At the transition-state theory with Eckart tunneling on r2SCAN-D4//ωB97X-D3(BJ) level, the gas-phase ligand exchange SiH2Cl2 + SiH4 → 2 SiH3Cl (remark: not checked against measurements) shows a log10 of the rate constant in cm³ molecule⁻¹ s⁻¹ (100 °C, high-pressure limit) of -36.3, a log10 of the rate constant in cm³ molecule⁻¹ s⁻¹ (200 °C, high-pressure limit) of -31.3, a log10 of the rate constant in cm³ molecule⁻¹ s⁻¹ (300 °C, high-pressure limit) of -28.0 and a log10 of the rate constant in cm³ molecule⁻¹ s⁻¹ (400 °C, high-pressure limit) of -25.6. At the transition-state theory with Eckart tunneling on PBE0-D3(BJ)//ωB97X-D3(BJ) level, the gas-phase insertion Ru(CH3)Cp(CO)2 + SiF2 → Ru(SiF2CH3)Cp(CO)2 (remark: the same calculation in ωB97M-V missed its lab check on rates; one step's saddle wasn't found in DFT; may be far slower at low pressure) shows a log10 of the rate constant in cm³ molecule⁻¹ s⁻¹ (100 °C, high-pressure limit) of -23.8, a log10 of the rate constant in cm³ molecule⁻¹ s⁻¹ (200 °C, high-pressure limit) of -21.9, a log10 of the rate constant in cm³ molecule⁻¹ s⁻¹ (300 °C, high-pressure limit) of -20.6 and a log10 of the rate constant in cm³ molecule⁻¹ s⁻¹ (400 °C, high-pressure limit) of -19.7.